{"compound": "TiMnSi2", "space_group": "P21", "system": "+1% uniaxial strain along [001]", "method": "DFT-r2SCAN", "magnetic moment per atom [Bohr magnetons per atom]": 0.28}